Q: What does DFT (PBEsol) give for tetragonal TiNiSi$_2$ [P4/mmm, tetragonal] (ε$_{biax}$ = +3% in the (001) plane, all other strains zero)?
A: The density of states within about 0.2 eV of the Fermi level is 0.491 states/eV per atom, the energy relative to the unstrained cell is 23.01 meV/atom and the mean in-plane stress, positive in tension is 9.996 GPa.

Task: estimate the DFT-LDA result for trigonal AuBiTe$_2$ [P3m1, trigonal].
Answer: density of states within about 0.2 eV of the Fermi level 0.292 states/eV per atom and mean Fermi velocity 4.741 10⁵ m/s

Task: estimate the DFT (PBE) result for hcp Ti.
Answer: density of states within about 0.2 eV of the Fermi level 1.043 states/eV per atom and mean Fermi velocity 2.801 10⁵ m/s

Task: estimate the DFT (PBEsol) result for Pt2Al [P-3m1] (on the lattice of Ni2Al) (remark: doubtful: a control may not isolate what it is meant to, or may not be quite as described).
Answer: density of states within about 0.2 eV of the Fermi level 0.317 states/eV per atom